According to optB88-vdW//rev-vdW-DF2, NH<sub>3</sub>* + O* → NH<sub>2</sub>* + OH* on Ru(10-15) (8.9 O/nm² precoverage) (lateral cell area: 1.35 nm²) (remark: the same calculation in rev-vdW-DF2 missed its lab check on clean surfaces' barriers; the layer rearranges into a higher form than its reference, and a lower one may exist; the search may have missed a lower arrangement of the layer) has an activation barrier from the separately adsorbed reactants of 1.13 eV, a reverse activation barrier from the separately adsorbed products of 1.26 eV and an energy of the transition state less that on the clean surface, both relative to the gas of 1.20 eV. At the optB88-vdW//rev-vdW-DF2 level, H<sub>2</sub>* + O* → OH* + H* on Mo(110) predosed to 10.7 O per nm² (lateral cell area: 1.12 nm²) (remark: the same calculation in rev-vdW-DF2 missed its lab check on clean surfaces' barriers; the layer has a lower arrangement that the search missed; the layer rearranges into a higher form than its reference, and a lower one may exist) shows an activation barrier from the separately adsorbed reactants of 1.37 eV.